Computed values

Q: What does RPBE give for the (103) face of cerium nickel silicide (CeNi$_{2}$Si$_{2}$) (space group I4/mmm)?
A: The O adsorption energy (RPBE) is -1.837 eV, the OOH adsorption energy (RPBE) is 2.53 eV and the ΔE(*O) − ΔE(*OOH) (GGA-RPBE) is -4.36 eV.

Q: What does r²SCAN+rVV10 give for Hf6N5 (space group C2/m)?
A: The heat of formation is -1.82 eV/atom.

Q: What does r²SCAN+rVV10 give for RhGa$_{15}$Ge$_{4}$Sb$_{8}$Te$_{4}$ (space group Cm)?
A: The atomic volume is 27.0 Å^3/atom.

Task: estimate the DFT-r2SCAN result for a Be interstitial in L12 MnNi$_{3}$ (space group Pm$\bar{3}$m).
Answer: Be binding energy (one added atom) -0.87 eV, lattice volume expansion due to a single beryllium interstitial 10.1 Å^3 and net cell magnetic moment change ΔM for one added Be atom 0.92 μ_B

Task: estimate the a learned potential, on slabs that it relaxed and DFT didn't result for yavapaiite-type SrGe(PO$_{4}$)$_{2}$ (space group C2/m).
Answer: average surface energy of the equilibrium crystal shape from slabs relaxed with a machine-learned potential rather than DFT 0.85 J m-2, fractional contribution of the dominant facet family to the Wulff surface area, using MLFF-relaxed rather than DFT-relaxed slabs 59 %, flatness of the Wulff polyhedron based on surface slabs relaxed only with a machine-learned force field 1.43, Wulff shape elongation (MLIP-relaxed slabs, no DFT relaxation) 1.05 and sphericity of the equilibrium crystal shape from slabs relaxed with a machine-learning potential rather than DFT 0.835

Q: What does DFT-r2SCAN give for the (10$\bar{1}$1) face of titanium vanadium germanide (Ti$_{3}$V$_{2}$Ge$_{3}$) (space group P6$_{3}$/mcm)?
A: The surface energy γ is 2.20 J m-2.

Q: What does DFT-r2SCAN give for the (001) surface of Tb2MgGa2 (space group P4/mbm)?
A: The surface energy γ is 1.40 J m-2.

Q: What does r²SCAN+rVV10 give for the (130) face of Hf$_{4}$SiC$_{2}$ (space group Cmcm)?
A: The E$_{vac}$ − E$_{F}$ is 4.00 eV.

Task: estimate the DFT-r2SCAN result for hafnium titanium germanide (Hf$_{2}$Ti$_{3}$Ge$_{4}$) (space group P2$_{1}$/c).
Answer: rigidity modulus 93 GPa and modulus of elasticity 229 GPa

Q: What does DFT-r2SCAN give for Sr8Co8O23 (space group I4/mmm) (remark: the magnetic order is undecided)?
A: The net spin moment is 0.46 μB per atom.

Q: What does DFT-PBEsol give for titanium copper oxide (Ti$_{3}$CuO) (space group Cmcm)?
A: The net spin moment is 0.00 μB per atom.

Task: estimate the DFT-HSE06 result for Cs3SnTe3 (space group C2/c).
Answer: theoretical lowest direct bandgap 1.87 eV and theoretical E$_{gap}$ with SO coupling 1.78 eV

Q: What does G₀W₀@r²SCAN give for barium bismuth oxide (Ba$_{2}$Bi$_{2}$O$_{5}$) (space group P2$_{1}$/c)?
A: The theoretical fundamental band gap from G₀W₀ is 3.21 eV.

Q: What does r²SCAN+rVV10 give for the (001) surface of CsAgZrTe3 (space group P21/m)?
A: The surface energy γ is 0.35 J m-2.

Q: What does DFT-r2SCAN give for intermetallic Tb$_{2}$FeCo$_{3}$ (space group R$\bar{3}$m)?
A: The degree of current spin polarization (negative when minority-spin dominated) is 3 %, the min. plasma freq. over all directions is 3.31 eV, the maximum plasma frequency over all directions is 3.37 eV, the resistivity–MFP product is 17.8 10⁻¹⁶ Ω m², the ρλ along the best axis is 16.5 10⁻¹⁶ Ω m² and the resistivity–mean free path product along the least favorable axis is 18.5 10⁻¹⁶ Ω m².

Q: What does DFT-r2SCAN give for MgAg12Zn6 (space group R-3)?
A: The atomic volume is 16.3 Å^3/atom.

Q: What does DFT-HSE06 give for potassium technetium sulfide (K$_{2}$Tc$_{3}$S$_{6}$) (space group C2/c)?
A: The theoretical band gap is 1.75 eV.

Task: estimate the DFT-HSE06 result for perovskite YGaO$_{3}$.
Answer: minimum vertical separation between the two lowest conduction bands near the CBM (HSE06, up to 5 eV) 1.85 eV

Task: estimate the the study of doping limits (r²SCAN+rVV10, against HSE06's band edges) result for ottemannite Sn$_{2}$S$_{3}$ (space group Pnma).
Answer: n-type doping limit (E$_{CBM}$ − E$_{F}$) -0.079 eV and VBM-referenced Fermi energy at the hole-doping limit -0.04 eV

Task: estimate the r²SCAN+rVV10 result for CdBiSb (space group P1).
Answer: average energy of a set of vacancies 0.61 eV

Q: What does DFT-r2SCAN give for the (01-15) surface of Y2Rh3Ge (space group R-3m)?
A: The surface energy γ is 1.65 J m-2.

Task: estimate the band alignment in G0W0 (on r²SCAN's bands) result for the (010) face of samarium niobium oxide (SmNbO$_{4}$) (space group C2/c) (remark: 4f levels left out).
Answer: IP (G0W0, most stable surface) 8.53 eV and E$_{vac}$ − E$_{CBM}$ (G0W0, most stable face) 2.79 eV

Q: What does HSE06 with spin-orbit coupling where it matters, at 300 K give for Ba4Lu6O13 (space group Iba2)?
A: The m*$_{DOS}$,e (HSE06) is 0.49 m0.

Task: estimate the DFT-r2SCAN result for yttrium zinc silicide (Y$_{2}$ZnSi$_{3}$) (space group Imm2).
Answer: ρ 4.74 g/cm^3, signed distance to the hull of all other phases (positive above) -9 meV atom⁻¹, cohesive energy of the solid 4.67 eV/atom and density of states at the Fermi level 0.18 per eV per atom

Task: estimate the r²SCAN+rVV10 result for the (0001) face of indium tungsten oxide (In$_{6}$WO$_{12}$) (space group R$\bar{3}$).
Answer: surface energy γ 0.98 J m-2

Task: estimate the r²SCAN+rVV10 result for Ag$_{16}$Sn$_{7}$OsSe$_{16}$S$_{8}$ (space group Pm).
Answer: net spin moment 0.00 μB per atom

Q: What does DFT-PBEsol give for ordered Hf$_{0.75}$Zr$_{0.25}$C (space group Pm$\bar{3}$m)?
A: The heat of formation is -0.97 eV/atom.

Q: What does DFT-HSE06 give for PdIn$_{15}$Se$_{16}$S$_{8}$ (space group P1)?
A: The theoretical band gap is 1.18 eV.

Task: estimate the DFT-r2SCAN result for palladium copper silicide (Pd$_{72}$CuSi$_{23}$) (space group P1).
Answer: atomic volume 14.5 Å^3/atom

Q: What does r²SCAN+rVV10 give for ZnZrB$_{4}$C$_{16}$N$_{16}$ (space group P$\bar{3}$m1)?
A: The rigidity modulus is 8 GPa and the modulus of elasticity is 21 GPa.

Q: What does DFT-r2SCAN give for copper magnesium indium sulfide (Cu$_{2}$MgIn$_{2}$S$_{5}$) (space group C222$_{1}$)?
A: The heat of formation is -0.84 eV/atom.

Q: What does DFT-r2SCAN give for the (100) face of intermetallic W$_{11}$Al$_{4}$ (space group P$\bar{1}$)?
A: The surface energy γ is 3.06 J m-2.